With DD-r2SCANH with spin-orbit coupling, we obtain for CdP4 in P21/c a theoretical bandgap energy of 1.02 eV. In the lab, it shows a band gap of 1.15 eV (monoclinic, polycrystal, thermal gap from electrical measurements, resistivity and Hall constant). Calculations on MnF3 in P21/c with r2SCAN+U yield a D_calc of 3.66 g/cm^3 and a formation energy with respect to competing phases of -91 meV/atom. In experiments on MnF3 (triclinic, distorted rhombohedral, P-1), the density is 3.66 g/cm³ (powder, X-ray diffraction). With r2SCAN, we obtain for Cs2SbBrCl4 in I4mm an ε_elec from r2SCAN of 2.97. Calculations on FePdO4 in Cmmm with r2SCAN yield a D_calc of 6.47 g/cm^3, an E_coh of 4.26 eV/atom and an electronic density of states at the Fermi level N(EF) of 0.121 per eV per atom. Calculations on WMo2B3 in Cmcm with PBE yield a net magnetization of 0.00 μB per atom. With r2SCAN+rVV10, we obtain for Li2HfS3 in C2/m a D_calc of 4.56 g/cm^3, a formation energy with respect to competing phases of -63 meV/atom and an E_coh of 4.94 eV/atom. With r2SCAN+rVV10, we obtain for SrPdSb in Pnma a net magnetization of 0.00 μB per atom. With HSE06, we obtain for Cs5Sc2Ga3S10 in C2/c a V/N of 33.8 Å³/atom.